DFT-PBE predicts that CdSiCS in P3m1, trigonal has a formation energy per atom of 0.09 eV atom⁻¹.
DFT-PBE gives ScNi$_6$Bi$_2$ in P3m1, trigonal a mean atomic volume of 14.9 Å³ per atom.
PET-OMat-S+D3(BJ) (machine-learned potential) gives SnGeSSe$_3$ in P3m1, trigonal a G$_{VRH}$ of 19.44 GPa, an aggregate Young's modulus Y (VRH) of 50.56 GPa, a second-order elastic constant C$_{11}$ of 112.0 GPa, a second-order elastic constant C$_{12}$ of 43.97 GPa, a second-order elastic constant C$_{13}$ of 16.46 GPa and a second-order elastic constant C$_{33}$ of 47.86 GPa.
DFT-PBEsol gives PtGeSi in P-62m (at 3 GPa) a density of electronic states g(E) within roughly 0.2 eV on either side of the Fermi level of 0.426 states/eV per atom.